First-principles data

| Crystal | Functional | Remark | Result |
|---|---|---|---|
| gas-phase ligand redistribution reaction SiH(CH3)2(N(CH3)2) + BH3 → SiH2(CH3)(N(CH3)2) + BH2CH3 | CCSD(T)//ωB97X-D3(BJ) | not checked against measurements | activation enthalpy ΔH‡ at 298 K for the singlet pathway from isolated reactants 42.2 kJ/mol |
| gas-phase reaction between SiH(CH3)3 and SiHCl yielding the insertion product CH3SiH(CH3)SiHClCH3 | ωB97M-V//ωB97X-D3(BJ) | this method missed its lab check on activation energies | activation enthalpy ΔH‡ at 298 K for the singlet pathway from isolated reactants 71.7 kJ/mol |
| gas-phase oxidative addition of NH3 to Mo(CH2CHCHCH2)2 to form MoH(CH2CHCHCH2)2(NH2) | ωB97M-V//ωB97X-D3(BJ) | this method missed its lab check on activation energies | activation enthalpy ΔH‡ at 298 K for the singlet pathway from isolated reactants 18.5 kJ/mol |
| protolysis reaction HfCl4(g) + CH3C(O)OH(g) → Hf(CH3C(O)O)Cl3(g) + HCl(g) | PBE0-D3(BJ)//ωB97X-D3(BJ) | the same calculation in ωB97M-V missed its lab check on activation energies | activation enthalpy ΔH‡ at 298 K for the singlet pathway from isolated reactants -10.1 kJ/mol |
| gas-phase ligand metathesis of allyl(cyclopentadienyl)nickel with SiCl4 giving chloro(cyclopentadienyl)nickel and SiCl3CH2CHCH2 | PBE0-D3(BJ)//ωB97X-D3(BJ) | not checked against measurements; part of the path wasn't followed, so the barrier may be higher | activation enthalpy ΔH‡ at 298 K for the singlet pathway from isolated reactants 115.8 kJ/mol |
| metathesis reaction Ga(CH3)3 + SiCl(CH3)3 → Ga(CH3)2Cl + Si(CH3)4 in the gas phase | PW6B95-D3(BJ)//ωB97X-D3(BJ) | not checked against measurements | activation enthalpy ΔH‡ at 298 K for the singlet pathway from isolated reactants 119.3 kJ/mol |
| addition RuO4(g) + HF(g) → RuO3(OH)F(g) | CCSD(T)//ωB97X-D3(BJ) | not checked against measurements; its basis overbinds saddles with such heavy atoms, so the barrier is probably too low | activation enthalpy ΔH‡ at 298 K for the singlet pathway from isolated reactants 106.0 kJ/mol |
| gas-phase abstraction reaction between Al(N(CH3)2)3 and CH3 producing Al(CH3NCH2)(N(CH3)2)2 plus CH4 | r2SCAN-D4//ωB97X-D3(BJ) | the same calculation in ωB97M-V missed its lab check on activation energies | doublet TS enthalpy relative to isolated reactants (T = 298 K) 16.5 kJ/mol |
| metathesis reaction HfF4 + SiH2I2 → HfF3I + SiH2FI in the gas phase | PW6B95-D3(BJ)//ωB97X-D3(BJ) | not checked against measurements | activation enthalpy ΔH‡ at 298 K for the singlet pathway from isolated reactants 27.2 kJ/mol |
| gas-phase reaction WO(CH3O)2F2 + CH3OH → WO(CH3O)3F + HF | ωB97M-V//ωB97X-D3(BJ) | this method missed its lab check on activation energies; the saddle lies below the separated products | activation enthalpy ΔH‡ at 298 K for the singlet pathway from isolated reactants -12.2 kJ/mol |
| metathesis reaction MoHCl4 + SiH4 → MoH2Cl3 + SiH3Cl in the gas phase | PW6B95-D3(BJ)//ωB97X-D3(BJ) (ωB97X-V for some structures) | not checked against measurements | doublet TS enthalpy relative to isolated reactants (T = 298 K) 33.7 kJ/mol |
| metathesis reaction SiBr4 + GeH4 → SiHBr3 + GeH3Br in the gas phase | PBE0-D3(BJ)//ωB97X-D3(BJ) | not checked against measurements | activation enthalpy ΔH‡ at 298 K for the singlet pathway from isolated reactants 172.1 kJ/mol |
| gas-phase protolysis Ti(CH3)2Cp2 + N2H4 → Ti(NH2NH)(CH3)2Cp + CpH | PW6B95-D3(BJ)//ωB97X-D3(BJ) | the same calculation in ωB97M-V missed its lab check on activation energies | activation enthalpy ΔH‡ at 298 K for the singlet pathway from isolated reactants 99.0 kJ/mol |
| the gas-phase protolysis Pt(CH3)3Cp + PH3 → Pt(CH3)2(PH2)Cp + CH4 | PBE0-D3(BJ)//ωB97X-D3(BJ) | the same calculation in ωB97M-V missed its lab check on activation energies | activation enthalpy ΔH‡ at 298 K for the singlet pathway from isolated reactants 145.5 kJ/mol |
| gas-phase reaction between Nb(CH3)3Cl2 and SiF2 yielding the insertion product Nb(SiF2CH3)(CH3)2Cl2 | r2SCAN-D4//ωB97X-D3(BJ) | the same calculation in ωB97M-V missed its lab check on activation energies | activation enthalpy ΔH‡ at 298 K for the singlet pathway from isolated reactants -6.7 kJ/mol |
| gas-phase ligand exchange AlH(CH3CH(CH3)O)(CH3) + SiH4 → AlH2(CH3CH(CH3)O) + SiH3CH3 | PW6B95-D3(BJ)//ωB97X-D3(BJ) | not checked against measurements | activation enthalpy ΔH‡ at 298 K for the singlet pathway from isolated reactants 96.6 kJ/mol |
| formation of Rh(N(CH3)2)Cl2 and SiH3Cl from RhCl3 and SiH3N(CH3)2 by gas-phase ligand exchange | r2SCAN-D4//ωB97X-D3(BJ) | not checked against measurements; a ground state's spin is unsure | transition-state enthalpy relative to the separated reactants at 298 K for the triplet pathway -81.0 kJ/mol |
| reaction of WO2Cl2 with SiH2Cl2 to form WO2(SiHCl2)Cl and HCl in the gas phase | PBE0-D3(BJ)//ωB97X-D3(BJ) | not checked against measurements | activation enthalpy ΔH‡ at 298 K for the singlet pathway from isolated reactants 154.0 kJ/mol |
| the gas-phase protolysis Hf(CH3O)(NH2)3 + NH3 → Hf(NH2)4 + CH3OH | PBE0-D3(BJ)//ωB97X-D3(BJ) | the same calculation in ωB97M-V missed its lab check on activation energies; the saddle lies below the separated products | activation enthalpy ΔH‡ at 298 K for the singlet pathway from isolated reactants 31.7 kJ/mol |
| gas-phase reaction Al(CH3)2Cl + HBr → Al(CH3)2Br + HCl | PBE0-D3(BJ)//ωB97X-D3(BJ) | the same calculation in ωB97M-V missed its lab check on activation energies; the saddle lies below the separated products | activation enthalpy ΔH‡ at 298 K for the singlet pathway from isolated reactants -28.5 kJ/mol |
| ligand-exchange reaction SiH(N(CH3)2)3 + Si2H6 → SiH2(N(CH3)2)2 + CH3N(CH3)SiH2SiH3 in the gas phase | PBE0-D3(BJ)//ωB97X-D3(BJ) | not checked against measurements | activation enthalpy ΔH‡ at 298 K for the singlet pathway from isolated reactants 82.3 kJ/mol |
| gas-phase reaction Si(CH3)(NH2)3 + NH3 → Si(NH2)4 + CH4 | ωB97M-V//ωB97X-D3(BJ) | this method missed its lab check on activation energies | activation enthalpy ΔH‡ at 298 K for the singlet pathway from isolated reactants 174.8 kJ/mol |
| metathesis reaction HfI4 + SiCl4 → HfClI3 + SiCl3I in the gas phase | PBE0-D3(BJ)//ωB97X-D3(BJ) | not checked against measurements | activation enthalpy ΔH‡ at 298 K for the singlet pathway from isolated reactants 92.0 kJ/mol |
| metathesis reaction Al(C2H5)3 + SiCl(CH3)3 → Al(C2H5)2Cl + Si(CH2CH3)(CH3)3 in the gas phase | ωB97M-V//ωB97X-D3(BJ) | not checked against measurements | activation enthalpy ΔH‡ at 298 K for the singlet pathway from isolated reactants 77.8 kJ/mol |
| gas-phase reaction Rh(EtCp)(CO)2 + OH ⟶ Rh(cyclo[C(CHCH3)CHCHCHCH])(CO)2 + H2O, an abstraction | ωB97M-V//ωB97X-D3(BJ) | this method missed its lab check on activation energies | doublet TS enthalpy relative to isolated reactants (T = 298 K) -28.6 kJ/mol |
| the gas-phase protolysis RhF6 + CH3CH(CH3)OH → Rh(CH3CH(CH3)O)F5 + HF | PW6B95-D3(BJ)//ωB97X-D3(BJ) | the same calculation in ωB97M-V missed its lab check on activation energies; spin-contaminated; part of the path wasn't followed, so the barrier may be higher | doublet TS enthalpy relative to isolated reactants (T = 298 K) 19.0 kJ/mol |
| gas-phase ligand redistribution reaction SiH(CH3)2(N(CH3)2) + SiH4 → SiH2(CH3)(N(CH3)2) + SiH3CH3 | r2SCAN-D4//ωB97X-D3(BJ) | not checked against measurements | activation enthalpy ΔH‡ at 298 K for the singlet pathway from isolated reactants 243.9 kJ/mol |
| gas-phase protolysis NbH3Cp2 + HCl → NbH2Cp2Cl + H2 | PBE0-D3(BJ)//ωB97X-D3(BJ) | the same calculation in ωB97M-V missed its lab check on activation energies | activation enthalpy ΔH‡ at 298 K for the singlet pathway from isolated reactants 63.7 kJ/mol |
| gas-phase protolysis Ru(C2H5)Cp(CO)2 + CH3SH → Ru(CH3S)Cp(CO)2 + C2H6 | PW6B95-D3(BJ)//ωB97X-D3(BJ) | the same calculation in ωB97M-V missed its lab check on activation energies | activation enthalpy ΔH‡ at 298 K for the singlet pathway from isolated reactants 180.4 kJ/mol |
| gas-phase oxidative addition of HF to PtCl2(CO)2 to form PtHCl2F(CO)2 | CCSD(T)//ωB97X-D3(BJ) | the same calculation in ωB97M-V missed its lab check on activation energies; a far lower saddle may exist; its basis overbinds saddles with such heavy atoms, so the barrier is probably too low | activation enthalpy ΔH‡ at 298 K for the singlet pathway from isolated reactants 303.3 kJ/mol |
| gas-phase reaction between Sn(CH3)4 and OH yielding Sn(CH2)(CH3)3 and H2O by abstraction | ωB97M-V//ωB97X-D3(BJ) | this method missed its lab check on activation energies | doublet TS enthalpy relative to isolated reactants (T = 298 K) 0.2 kJ/mol |
| gas-phase protolysis Pt(CH2CHCH2)2 + CH3C(O)OH → Pt(CH2CHCH2)(CH3C(O)O) + CH3CHCH2 | PBE0-D3(BJ)//ωB97X-D3(BJ) | the same calculation in ωB97M-V missed its lab check on activation energies; part of the path wasn't followed, so the barrier may be higher | activation enthalpy ΔH‡ at 298 K for the singlet pathway from isolated reactants 43.0 kJ/mol |